Simulation summary

Task: estimate the ωB97M-V//ωB97X-D3(BJ) result for the gas-phase DI channel e⁻ + C2F5CH2OH → 2e⁻ + CF3CF2CHOH⁺ + H (parent molecule: 2,2,3,3,3-pentafluoro-1-propanol).
Answer: thermochemical threshold energy at 0 K 12.11 eV

Task: estimate the r²SCAN-D4//ωB97X-D3(BJ) result for gas-phase negative ion formation via e⁻ + C2HF5 → CF3CHF⁻ + F (parent molecule: pentafluoroethane) (remark: not checked against measurements).
Answer: thermochemical threshold energy at 0 K 3.58 eV

Task: estimate the CCSD(T)//ωB97X-D3(BJ) result for the gas-phase dissociative ionization e⁻ + Mn(OAc) → Mn + OAc⁺ (rearranged) + 2 e⁻ (remark: not checked against measurements).
Answer: thermochemical threshold energy at 0 K 11.48 eV

Task: estimate the B2GP-PLYP-D3(BJ)//ωB97X-D3(BJ) result for the gas-phase dissociative electron attachment e⁻ + SeMeCl → SeCl + CH3⁻ (remark: not checked against measurements).
Answer: thermochemical threshold energy at 0 K 2.58 eV

Task: estimate the r²SCAN-D4//ωB97X-D3(BJ) result for gas-phase negative ion formation via e⁻ + RuFCl2 → RuFCl⁻ + Cl (remark: not checked against measurements).
Answer: thermochemical threshold energy at 0 K 0.64 eV

Q: What does PBE0-D3(BJ)//ωB97X-D3(BJ) give for the gas-phase dissociative ionization e⁻ + BMe2(CH2tBu) → BMe(CH2tBu)⁺ + CH3 + 2 e⁻ (remark: not checked against measurements)?
A: The thermochemical threshold energy at 0 K is 9.96 eV.

Task: estimate the ωB97M-V//ωB97X-D3(BJ) result for the gas-phase dissociative electron attachment e⁻ + Te(iPr)2 → Te(iPr) + iPr⁻ (remark: not checked against measurements; a structure keeps a stray imaginary mode).
Answer: thermochemical threshold energy at 0 K 2.31 eV

Task: estimate the CCSD(T)//ωB97X-D3(BJ) result for the gas-phase DI channel e⁻ + CF3CH2CH3 → 2e⁻ + CF3CH2CH2⁺ + H (parent molecule: 1,1,1-trifluoropropane).
Answer: thermochemical threshold energy at 0 K 13.15 eV